a-InGaZnO₄ model prepared by cooling at 3 K/ps, O atom (bonded to 1 In, 1 Ga and 2 Zn; 3.25 Å from the defect) at an O vacancy (charge 0; the missing O was bonded to 2 Ga and 2 Zn; nearest metals Ga at 1.5 Å, Zn at 1.8 Å, Zn at 1.9 Å, Ga at 2.4 Å and Zn at 3.5 Å)
functional: r²SCAN
remark: such values missed their lab check; a learned potential made the glass
¹⁷O quadrupole coupling constant (C_Q): -2.36 MHz
quadrupolar asymmetry parameter η_Q: 0.82